Calculated properties

Calculations on gaseous RhCp(CO)2 (name: dicarbonyl(cyclopentadienyl)rhodium) with binary-encounter-Bethe (BEB) theory on G0W0 levels//ωB97X-D3(BJ) (remark: not checked against measurements) yield an electron-impact total ionization cross section (TICS) at 50 eV of 22.4 Å², an electron-impact total ionization cross section (TICS) at 70 eV of 24.0 Å², an electron-impact total ionization cross section (TICS) at 100 eV of 23.7 Å², an electron-impact total ionization cross section (TICS) at 200 eV of 19.4 Å², an electron-impact total ionization cross section (TICS) at 500 eV of 11.7 Å² and an electron-impact total ionization cross section (TICS) at 1000 eV of 7.14 Å².
With r²SCAN ΔSCF on r²SCAN+rVV10 geometries, we obtain for a C atom (in C4H10Al; bonded to 3 H and C; one of 2 alike) of reacted AlEt3 (split into C4H10Al (on Hf and O) and C2H5 (on Hf)) on bare monoclinic HfO2(001) (coverage 0.95 per nm²) (remark: its lab check passed, but had no case like this; the surface is metastable, as it has a lower form; other products may be lower) a C 1s core-level binding energy (CLBE, from the surface's pre-adsorption vacuum level, aligned to one measured peak) of 289.72 eV.
With r²SCAN on HSE06 geometries, we obtain for Ti on Hf's site next to interstitial H in HfSiO4 (I41/amd) (charge 0, spin 1/2, about C1 symmetry, nucleus: O with 1 Si at 1.62 Å, 1 Ti at 2.14 Å and 1 Hf at 2.23 Å, 2.14 Å from the atom with the most spin) (remark: in a test radical the isotropic part was over 25% off the all-electron value) a ¹⁷O Fermi contact term of 1.44 MHz and a uniaxial hyperfine constant b of the oxygen-17 nucleus (A∥ = a + 2b) of -1.73 MHz.
With rev-vdW-DF2//r²SCAN+rVV10, we obtain for the reaction CH3* + H* → CH4(g) (recombinative desorption) at two top atoms that face each other across a trough (Al-CH3 and Sb-H) on otherwise clean AlSb(110) surface (lateral cell area of 1.61 nm²) (remark: not checked against measurements) an E_rxn to fully separated products of -0.55 eV, a reaction energy with products still adsorbed of -0.70 eV and an energy of desorption of the gaseous product of 0.15 eV.
With HSE06-D3(BJ)//r²SCAN+rVV10, we obtain for the ligand transfer F* + HBr → Br* + HF, which hands Br to a top Mg atom (originally bonded to 5 F) on MgF2(110) slab (A = 1.58 nm² per surface cell) (remark: not checked against measurements; the ligand ends on another atom) a ΔE_rxn (separated reactants → separated products) of 0.21 eV.
With RPBE, we obtain for Hf diffusion along the Σ5 (310)[001] symmetric tilt grain boundary in fcc Rh (remark: the same calculation in r2SCAN missed its lab check) a migration energy of the Hf–vacancy pair on Rh sites along [001] of 1.27 eV, a migration energy of the Hf–vacancy pair on Rh sites along [1-30] of 1.42 eV and a Hf interstitial/interstitialcy migration energy, [001] direction of 1.34 eV.
Calculations on the reaction Co(tmeda)Cl2* → Co(tmeda)Cl* + Cl* on Co/Si-terminated CoSi(100) precovered with 14.1 Si per nm² (1.56 nm² cell, tmeda: tetramethylethylenediamine) with harmonic transition-state theory on RPBE//rev-vdW-DF2 (remark: the surface itself rearranges; may be too fast, as any rise to the separated fragments isn't counted) yield a log10 of the reaction probability per incident gas molecule at 300 °C of -7.6.
With r²SCAN+rVV10 on rev-vdW-DF2 geometries, we obtain for an ordered monolayer of the carboxylic acid C7H6O2 (R-COOH → RCOO* + ½ H2, R = phenyl) on bare Ti(0001) (3.85 molecules per nm², 2 per cell) (remark: not checked against measurements; r2SCAN+rVV10's magnetism here may be an artefact; a carboxylate has bent over, and binds through its carbon too; without spin, though the layer may be magnetic) an energy of reaction per attached molecule starting from the unfunctionalised substrate and the gas (negative if downhill) of -5.61 eV.
Calculations on the band of the bend of CH bonded to two C and two Ru (mixed with the skeletal bend at CH bonded to two C and two Ru; bend of CH bonded to two C and Ru; the lower in wavenumber of 2 such; one mode per cell) at the reacting site after the step RuCp2 → Ru(C5H5)* + C5H5* on bare Ru(0001) (1.0 nm² cell) with rev-vdW-DF2 (remark: not checked against measurements; the product may have lower forms) yield an IR intensity per cell from the dynamic dipole normal to the surface of 2.0 km/mol.
Calculations on 2H-CdSe (P6₃mc) with Al substituting for 2.78% of the Cd, 4.9×10²⁰ cm⁻³ (non-SOC calculation, ordered array of charge-neutral dopants, undoped r2SCAN+rVV10 cell parameters) with LAK on r²SCAN geometries (remark: the same calculation in HSE06 missed its lab check) yield a band-filling shift of the absorption edge for as many electrons in the rigid bands of the dopant-free host of 1.159 eV, an optical mass m_opt of the unperturbed host bands filled to the same electron concentration of 0.337 m_e and a rigid-band unscreened plasma energy of the pristine host at equal electron density of 1.41 eV.
With r²SCAN+rVV10//rev-vdW-DF2, we obtain for SiH2I2 on Mo3Si(110) with Si termination and an Cl precoverage of 8.9 per nm² (lateral cell area: 1.35 nm²) (remark: the same calculation in rev-vdW-DF2 missed its lab check on clean surfaces; it may split as it lands; an adsorbed state may be short-lived; it binds differently on the clean surface) a shift in adsorption energy vs. the clean surface (positive if weaker) of 1.55 eV.
With r²SCAN+rVV10, we obtain for the band of the bend of OH bonded to Hf (mixed with the torsion of OH bonded to Si; one mode per cell) at the reacting site after the step O-HfCl3* + H2O → O-HfCl2(OH)* + HCl (earlier: HfCl4 binds at O-H and loses Cl as HCl) on α-cristobalite SiO2(101) with 4.9 single silanols per nm² (1.6 nm² cell) (remark: not checked against measurements; the product may have lower forms; less sure, as it couples to atoms that were held) an IR intensity per cell from the dynamic dipole normal to the surface of 23 km/mol.
With DD-r²SCAN, we obtain for a Fe interstitial defect adjacent to a substitutional Au impurity in Si (most favourable atomic arrangement for each defect charge) (remark: the spin is unsure) a lowest eigenvalue of the elastic dipole tensor in charge state 0 (positive for lattice expansion) of -2.6 eV, a P_2 (q = 0), elastic dipole tensor eigenvalue with P_1 ≤ P_2 ≤ P_3 (positive for expansion) of 6.9 eV and a largest principal value of the elastic dipole tensor in charge state 0 (positive for lattice expansion) of 9.1 eV.
Calculations on perovskite BaZrO3 with 2 Nb for Zr and 1 Ba vacancy in 8 formula units (lowest arrangement found, stress-free, space group R-3m) with r²SCAN+rVV10 (remark: not checked against measurements) yield a largest O displacement magnitude u_max from ideal positions of 0.12 Å.
Calculations on gaseous Si(NH2)(OMe)3 (name: aminotrimethoxysilane) with binary-encounter-Bethe (BEB) theory on G0W0 levels//ωB97X-D3(BJ) (remark: not checked against measurements) yield an electron-impact total ionization cross section (TICS) at 12 eV of 0.446 Å², an electron-impact total ionization cross section (TICS) at 15 eV of 2.03 Å², an electron-impact total ionization cross section (TICS) at 20 eV of 6.02 Å², an electron-impact total ionization cross section (TICS) at 30 eV of 12.3 Å², an electron-impact total ionization cross section (TICS) at 50 eV of 18.1 Å² and an electron-impact total ionization cross section (TICS) at 70 eV of 19.6 Å².
With ωB97X-D3(BJ), we obtain for the reactant complex of the gas-phase protolysis Ta(NH2)3Cl2 + NH3 → Ta(NH2)4Cl + HCl (singlet) a r_Ta–Cl (bond cleaved in the reaction) of 2.43 Å, a tantalum-chlorine bond order from Mayer analysis for the bond that the reaction breaks of 0.90, a r_H–N (bond cleaved in the reaction) of 1.02 Å, a hydrogen-nitrogen bond order from Mayer analysis for the bond that the reaction breaks of 0.96, a Ta-N bond distance (bond that forms during the reaction) of 2.36 Å and a MBO of the Ta–N bond that forms in the reaction of 0.40.
With r2SCAN, we obtain for an In atom (with a share of the trapped electrons; neighbours O at 2.19, 2.19, 2.20 and 2.23 Å; nearest metal In at 2.77 Å; 4.04 Å from the defect) at interstitial H (charge -1; as a hydroxyl; nearest metals Ga at 2.4 Å, In at 2.7 Å, In at 2.8 Å, Ga at 2.8 Å and In at 3.0 Å) in amorphous In-Ga oxide (In:Ga = 2:1) (remark: such values missed their lab check, which had only other elements; a learned potential made the glass; it may ionize in a larger cell; metals trap two of the electrons, and in HSE06 such forms are almost never as stable as charge +1) a ¹¹⁵In NQCC (C_Q) of 188 MHz and an asymmetry parameter of the nuclear quadrupole interaction of 0.63.
With LAK with a full core hole on r²SCAN geometries, we obtain for an O atom (neighbours Ga at 1.82 Å (which has 4 O), Ga at 1.86 Å (4 O), In at 2.18 Å (5 O)) in a-In–Ga–Zn–O with cation ratio In:Ga:Zn = 1:2:1 (pristine, quenched model 5, 1 eV broadening, energies calibrated against the measured ZnO peak) (remark: not checked against measurements; a learned potential made the glass) an oxygen K-edge photoabsorption cross section at peak 1 of 2 of 1.57 Mb and a cross section at the 2nd of 2 maxima in the O K-edge NEXAFS of 0.42 Mb.
Calculations on AbC/BcA-stacked SnSSe over HfSe2 (Se, Sn and S planes from the bottom up) (registry given bottom first, anions in caps, strained to a shared lattice constant a) with HSE06 on r²SCAN+rVV10 geometries (remark: not checked against measurements) yield a VBM at Γ relative to the vacuum level above of -6.450 eV, a layer 1 contribution to the VBM (layers counted from the bottom) of 99 %, a layer 2 contribution to the VBM (layers counted from the bottom) of 1 %, an E_CBM at M w.r.t. the vacuum above the top surface of -5.327 eV, a layer 1 contribution to the CBM (layers counted from the bottom) of 53 % and a layer 2 contribution to the CBM (layers counted from the bottom) of 47 %.
With r²SCAN-D4//ωB97X-D3(BJ), we obtain for gaseous Co(OC6H5)Cp (remark: a ground state's spin is unsure) a doublet energy relative to the quartet state of -10.2 kJ/mol.
Calculations on random substitution of copper by silver in cubic Cu (Fm-3m, No. 225) (defect-to-lattice-site ratio 5.8:100) with PBEsol yield a closest Ag···Ag contact of 2.63 Å, a shortest Ag–Cu distance of 2.52 Å and a closest Cu···Cu contact of 2.43 Å.
Calculations on the TaBr5···(CH3)3CNH2 reactant complex on the gas-phase protonolysis pathway to Ta((CH3)3CNH)Br4 + HBr (in the singlet electronic state) with ωB97X-D3(BJ) yield an entropy difference ΔS vs. free reactants (298 K, 1 bar) of -185.1 J/(mol K) and a Hirshfeld group charge Q of the atoms originating from the first reactant of -0.21 e.
With HSE06 ΔSCF on r²SCAN geometries, we obtain for a Ga atom (with a share of the trapped electrons; neighbours O at 1.82, 1.99, 2.01 and 2.09 Å; nearest metal Ga at 2.40 Å; 2.59 Å from the defect) at interstitial H (charge -1; as a hydroxyl; nearest metals Ga at 2.6 Å, In at 2.6 Å, In at 2.6 Å, Ga at 3.1 Å and In at 3.2 Å) in non-crystalline In-Ga oxide of metal composition In:Ga = 1:1 (remark: not checked against measurements; a learned potential made the glass; it may ionize in a larger cell; metals trap two of the electrons, and in HSE06 such forms are almost never as stable as charge +1; includes a lasting rearrangement of the glass; without the cell's charged background, about 0.2 eV higher per unit of positive charge) a Ga 2p core-level binding energy shift relative to the Ga average in the defect-free film of -0.92 eV.
Calculations on an In atom (bonded to 6 O; 3.77 Å from the defect) at an O vacancy (charge +2; the missing O was bonded to 1 In, 1 Ga and 1 Zn; nearest metals Ga at 2.1 Å, Zn at 2.1 Å, In at 2.2 Å, Ga at 3.1 Å and Ga at 3.3 Å) in a-In–Ga–Zn–O with cation ratio In:Ga:Zn = 3:2:1 with LAK on r²SCAN geometries (remark: such values missed their lab check, which had only other elements; a learned potential made the glass; the sign means little, as η is near 1) yield a ¹¹⁵In NQCC (C_Q) of 275 MHz.